crystal  space group  functional  remark  E_mix (ref. Al4NPAs2 and In4NPAs2, both Amm2) [meV atom⁻¹]
Al3InNPAs2  Amm2  hybrid DFT (HSE06)  doubtful: it includes the strain energy of another functional's geometry  64.20